DFT results

## tetragonal Y5MgAu4 in P4/mmm
r2SCAN meta-GGA results
unscreened plasma energy of the conduction electrons: 4.48 eV
minimum unscreened plasma energy over polarizations: 4.07 eV
lowest plasmon frequency: 10.91 eV
Q_LSP (−ε′/ε″) at 633 nm: 0.44
total solar absorptance of an opaque surface: 40 %
luminous transmittance T_lum for a 10 nm thin film: 45 %

## monoclinic Pt6CuZn3 in P21/m
r2SCAN meta-GGA results
Fermi-level density of states: 0.54 per eV per atom

## LiCr(PO4)F in P-1
r²SCAN+U shifted to the HSE06 gap results
photon energy at which the direct absorption coefficient reaches 1 μm⁻¹: 4.77 eV
calculated absorption onset relative to the band gap: 0.56 eV
photon energy at which the direct absorption coefficient reaches 10 μm⁻¹: 5.41 eV
linear absorption coefficient (direct transitions, 589 nm): 0.00 per μm
photovoltaic efficiency limit of a 0.5 μm film from direct optical transitions: 0.0 %

## Sr2SnO(PO4)2 in C2/c
r2SCAN meta-GGA results
m*_h (8° off [10−1]): 3.4 m₀
m*_h (4° off [101]): 7.4 m₀

## tetragonal ScTi4Rh5 in P4/mmm
r2SCAN meta-GGA results
CIELAB lightness L*: 72
a*: 4
colour coordinate b*: -3
CIELAB chroma C*: 5

## tetragonal Sc6ZrIn in P4/mmm
r2SCAN meta-GGA results
total magnetic moment per atom: 0.00 μB per atom

## rhombohedral Zr2Co3Ir in R-3m
r2SCAN meta-GGA results
volume scaling exponent of the magnetic moment: 1.14
bulk modulus of elasticity: 168 GPa

## rhombohedral Co3Ni in R-3m
r2SCAN meta-GGA results
per-atom electron population of the occupied Co(3d) states: 7.8
mean energy of the filled cobalt 3d states measured from the Fermi level: -2.94 eV
per-atom electron population of the occupied Ni(3d) states: 8.8
mean energy of the filled nickel 3d states measured from the Fermi level: -2.41 eV